DFT results

When a neutral missing O atom (v_O) in copper oxide CuO [P4_2/mmc] (periodic cell with 32 atoms) is calculated with MS2, the density of states within about 0.4 eV of the Fermi level is 0.554 states/eV per atom.
When Mn substituting for Ti in Ti [Fm-3m] (1 in 27) is calculated with optB86b-vdW, the density of states within about 0.4 eV of the Fermi level is 1.638 states/eV per atom, the spin polarisation near the Fermi level is -0.70 %, the net spin moment of the cell is 2.406 μB and the largest spin moment on one atom is 2.663 μB.
We ran PBEsol on a substitutional Sn impurity at the Zr site (Sn_Zr) (site 1 of 4) in zirconium nitride Zr8N5 [P-4m2] (6.25% Sn substitution) and found that its density of states within about 0.4 eV of the Fermi level is 0.496 states/eV per atom.
We ran AM05 on a neutral Ge-on-Se antisite (Ge_Se) in GeSb2Se2Te2 [R-3m] (periodic cell with 28 atoms) (remark: doubtful: the cells may differ in a second way, such as a distortion that only some of them made, so their differences needn't come from the stated change) and found that its density of states within about 0.4 eV of the Fermi level is 0.410 states/eV per atom.